With DFT-HSE06, we obtain for a (1 0 0)-oriented surface of Mg1 S2 Zn1 (Pmn21) (d_slab = 11.7 Å) a mean nearest-neighbour (NN) spacing of 2.335 angstrom, a film thickness measured between the outermost atomic centers of 10.19 angstrom and a shortest interatomic distance of 2.252 angstrom.
With DFT-r2SCAN, we obtain for a (11-20)-oriented surface of Ga2 In2 P1 Sb3 (R-3m) (d_slab = 9.9 Å) a mean nearest-neighbour (NN) spacing of 2.700 angstrom, a film thickness measured between the outermost atomic centers of 8.185 angstrom and a shortest interatomic distance of 2.620 angstrom.
With DFT-r2SCAN, we obtain for the (101) surface of Nb4VGa3 (I4/mcm) (11.1 Å film) a mean nearest-neighbour (NN) spacing of 2.607 angstrom, a film thickness measured between the outermost atomic centers of 9.929 angstrom and a shortest interatomic distance of 2.326 angstrom.
Calculations on a (11-20)-oriented surface of Ir3 Zn1 (P-6m2) (d_slab = 5.4 Å) with DFT-PBEsol yield a mean nearest-neighbour (NN) spacing of 2.539 angstrom, a film thickness measured between the outermost atomic centers of 4.037 angstrom and a shortest interatomic distance of 2.506 angstrom.
With DFT-r2SCAN, we obtain for the (11-20) surface of BaSrRhGe (R3m) (8.6 Å film) a mean nearest-neighbour (NN) spacing of 2.730 angstrom, a film thickness measured between the outermost atomic centers of 7.132 angstrom and a shortest interatomic distance of 2.383 angstrom.
Calculations on a (0 0 1)-oriented surface of La1 Rh1 Si2 (Cmcm) (d_slab = 6.3 Å) with DFT-PBEsol yield a mean nearest-neighbour (NN) spacing of 2.570 angstrom, a film thickness measured between the outermost atomic centers of 4.115 angstrom and a shortest interatomic distance of 2.357 angstrom.
With DFT-r2SCAN, we obtain for a (0 0 1)-oriented surface of As1 Cd1 Na1 (Pnma) (d_slab = 4.0 Å) a mean nearest-neighbour (NN) spacing of 2.728 angstrom, a film thickness measured between the outermost atomic centers of 2.764 angstrom and a shortest interatomic distance of 2.636 angstrom.
With DFT-r2SCAN, we obtain for a (0 0 1)-oriented surface of Cu1 Pt1 Sb1 (Cmce) (d_slab = 9.7 Å) a mean nearest-neighbour (NN) spacing of 2.588 angstrom, a film thickness measured between the outermost atomic centers of 9.437 angstrom and a shortest interatomic distance of 2.530 angstrom.